CH3COOH adsorbed on bare Cu(100), intact molecule, surface coverage 0.99 nm^-2 by rev-vdW-DF2 => shortest O_ads–Cu_surf bond distance 2.09 Å